Simulation summary

LaPdIrGe2 (I-4m2) was studied in SevenNet-0 (machine-learned potential), where its V/N equals 19.5 Å^3/atom.
zinc-blende SiGe (F-43m) (+2.4% biaxial strain in the (110) plane) was studied in PET-MAD-S 1.6 (machine-learned potential), where its V/N equals 22.2 Å^3/atom.
AgCrTe4 (P2/m, #10) was studied in optPBE-vdW (remark: not the ground state), where its V/N equals 28.7 Å^3/atom.
PtBaF (R-3m, #166) was studied in DFT (PBEsol), where its V/N equals 22.4 Å^3/atom.
SnCdCuAgSeS3 (P1, #1) (-3% biaxial strain in the (010) plane) was studied in HISS, where its V/N equals 23.0 Å^3/atom.
Within DFT (r2SCAN), CdRh2Zn (Fm-3m) is found to have a V/N of 14.9 Å^3/atom.
PbCd4Te5 (Imm2) was studied in DFT (LDA), where its V/N equals 35.5 Å^3/atom.
Within DFT (r2SCAN), PtCo2Fe (P4/mmm, #123) is found to have a V/N of 12.4 Å^3/atom.